DFT results

Formula; Space group; Case; Functional; Remark; Isotropic ¹¹⁵In hyperfine coupling a [MHz]; Axial ¹¹⁵In hyperfine coupling b (A∥ = a + 2b) [MHz]
bixbyite In2O3; Ia-3; C on O's site next to F on O's site, charge 0, spin 1/2, about C1 symmetry, nucleus: In with 5 O at 2.18 to 2.21 Å and 1 C at 2.33 Å, 2.33 Å from the atom with the most spin; r2SCAN on HSE06 geometries; "this charge is never the stable one; the isotropic part lacks core polarization"; 291; 34.1